- GaAl5P4As2 (space group Cm), Ga_As^{×} center (next to 2 Al and 2 Ga), 36-atom host supercell: r2SCAN (remark: doubtful: the moment doesn't fit the electron count, so bands are partly filled on this k-mesh) net spin magnetic moment per cell 0.998 μB, max. atomic spin moment m_s 0.190 μB
- K2H2VOF5 (space group C2/c), v_V^{×} center, 44-atom host supercell: r2SCAN net spin magnetic moment per cell 3 μB, max. atomic spin moment m_s 0.832 μB
- HfSn3S3Se5 (space group P3m1), Cl_S center (site 3 of 3), substituted fraction x = 1/9: HSE06+D3(BJ) (remark: doubtful) net spin magnetic moment per cell 0.500 μB, max. atomic spin moment m_s 0.048 μB
- CdZn5S2Se4 (space group P1), Ag_Zn center (site 5 of 5), substituted fraction x = 1/10: DD-RSH-CAM (remark: doubtful) net spin magnetic moment per cell 0.500 μB, max. atomic spin moment m_s 0.058 μB
- rocksalt MgSe, Sn_Se center, substituted fraction x = 1/27: r2SCAN net spin magnetic moment per cell 2 μB, max. atomic spin moment m_s 0.631 μB
- MnBi2S4 (space group I4_1/amd), Ge_Bi center, substituted fraction x = 1/8: LDA (remark: doubtful) net spin magnetic moment per cell 0.002 μB, max. atomic spin moment m_s 4.215 μB
- RbTlS5 (space group Cm), Cl substituting for S (site 3 of 3), 1 in 20: LDA net spin magnetic moment per cell 1 μB, max. atomic spin moment m_s 0.200 μB
- orthorhombic MgSiN2, Se_N center (site 2 of 2), 12.5% Se doping: WC net spin magnetic moment per cell 0.990 μB, max. atomic spin moment m_s 0.300 μB
- Ca2LaRuO6 (space group Pc), Cl_O center (site 4 of 6), substituted fraction x = 1/24: PBEsol (remark: not the ground state) net spin magnetic moment per cell 11 μB, max. atomic spin moment m_s 1.576 μB
- full-Heusler Ba2AuSb, Au_Sb^{×} center, 32-atom host supercell: HSE06 (remark: doubtful) net spin magnetic moment per cell 2 μB
- Sr6ZrO8 (space group Fm-3m), P_O center (6-fold site), 6.25% P doping: PBEsol net spin magnetic moment per cell 1 μB, max. atomic spin moment m_s 0.256 μB
- Cu2GaAlO4 (space group Imm2), Hg substituting for Cu (site 2 of 3), 1 in 8: BLYP net spin magnetic moment per cell 0.968 μB, max. atomic spin moment m_s 0.264 μB
- NiRe2O8 (space group P-3m1), W substituting for Re, 1 in 6: rVV10 (remark: doubtful: the cell isn't fully relaxed) net spin magnetic moment per cell 7 μB, max. atomic spin moment m_s 1.728 μB
- wurtzite-derived ZnSiN2, Fe_Si center, 25% Fe doping: r2SCAN net spin magnetic moment per cell 4 μB, max. atomic spin moment m_s 3.263 μB
- wurtzite ZnS, Nb_Zn center, substituted fraction x = 1/18: r2SCAN net spin magnetic moment per cell 2.998 μB, max. atomic spin moment m_s 1.692 μB
- beta-ZnMoO4, Si_Zn center, substituted fraction x = 1/4: r2SCAN (remark: doubtful) net spin magnetic moment per cell 2 μB